Lu4BiO4Br (Cmmm) by hybrid DFT (HSE06) => calculated direct gap E_g^dir 1.81 eV